| Formula | Symmetry | System | Method | Result |
|---|---|---|---|---|
| Pb2MoWO8 | I-4 | -3% uniaxial strain along [110] | GLLB-SC | calculated band gap Eg 3.98 eV |
| Fe4V2O9 | #14 | - | PBE+U | length of lattice vector a 6.467 angstrom; b lattice parameter 6.468 angstrom; unit-cell edge length c 8.378 angstrom; interaxial angle β in the conventional cell 90.30 deg |
| Ga2Al2P3Sb | #6 | - | GFN1-xTB (tight binding) | lowest optical phonon frequency at Γ (imaginary shown as negative) 48.16 cm⁻¹ |
| K2TaVO6 | P4/mmm | - | PET-MAD-S 1.6 (machine-learned potential) | Hill shear modulus 129.5 GPa; Young's modulus (Voigt–Reuss–Hill average) 315.5 GPa; elastic stiffness c11 403.0 GPa; elastic stiffness c12 83.34 GPa; elastic stiffness c13 78.89 GPa; elastic stiffness c33 392.1 GPa |